Computed values

We ran PBEsol on a (001) thin film of thorium germanide (ThGe$_2$) (about 10 Å thick, with Hf for the outermost Th) and found that its theoretical energy band gap is 0.00 eV.
We ran PBE on NiAs-type MnTe(10$\bar{1}$0) surface (7.3 Å film) (remark: not the ground state) and found that its magnetization M is 2.05 Bohr magnetons per atom.